DFT results

* rutile SnO2 in P42/mnm, Mg on Sn's site, charge -1, 1 unpaired electron: HSE d(Mg–O) to the closest O atom 1.98 angstrom, Mg–O stretching force constant for the nearest O atom 5.4 eV/Å², Mg–O distance (2nd to 5th nearest O atoms) 2.08 angstrom, radial force constant kr between Mg and each of the 2nd to 5th closest neighbouring O atoms 2.3 eV/Å², separation between magnesium and its 6th closest neighboring oxygen atom 2.15 angstrom, spring constant along the line from magnesium to the 6th closest oxygen atom 1.7 eV/Å²